Simulation summary

We ran GGA-PBEsol on WNb$_2$B$_6$ (space group R$\bar{3}$m) and found that its ΔH$_f$ is -0.58 eV per atom. We ran r²SCAN+rVV10 on MnSrF$_6$ (space group R$\bar{3}$m) and found that its average volume per atom is 12.1 A^3/atom.